Simulation summary

At the r²SCAN level, monoclinic La$_{3}$Ga$_{2}$Si$_{2}$ in C2/m shows a field gradient Vzz (Ga) of -1.67 ×10²¹ V/m², a field gradient's asymmetry (Ga) of 0.82, a quadrupole coupling size (Ga) of 6.91 MHz, a highest NQR line (Ga) of 3.82 MHz, a field gradient Vzz (Si) of -3.26 ×10²¹ V/m² and a field gradient's asymmetry (Si) of 0.76. At the r²SCAN level, cubic La$_{4}$RuZn in F-43m shows a mean Bader basin volume (La) of 28.6 Å³, a mean Bader basin volume (Ru) of 28.6 Å³ and a mean Bader basin volume (Zn) of 28.9 Å³. At the r2SCAN+rVV10 level, rhombohedral Y$_{8}$Si$_{3}$Te$_{3}$S in R-3m shows a volume of 28 Å³/atom. According to r²SCAN, orthorhombic Pd$_{2}$P in Pnma has a reflectance (450 nm) of 46 %, a reflectance (550 nm) of 53 %, a reflectance (633 nm) of 57 % and a reflectance (650 nm) of 58 %. At the r2SCAN+rVV10 shifted to the HSE06 gap level, EuSn3I8 in R-3m shows a refractive index at 589 nm (across c) of 2.42 and a refractive index at 589 nm (along c) of 2.33. At the r²SCAN level, B2 Dy1 Ru3 in P6/mmm shows a colour CIELAB (L*) of 74, a colour CIELAB (a*) of 10, a colour CIELAB (b*) of 3 and a colour CIELAB (C*) of 10. According to r²SCAN, tetragonal TmMn$_{4}$Al$_{8}$ in I4/mmm (remark: With all its spins parallel, the crystal lies 28 meV per spin above this order in r2SCAN, which is far less than in the model. So its spins don't follow the model, and none of these values can be relied on) has a mean spins with what they induce (Mn) of 2.48 μB. According to r²SCAN, tetragonal Rb$_{2}$TiIBr$_{5}$ in I4mm has a r2SCAN gap without the coupling of 1.31 eV.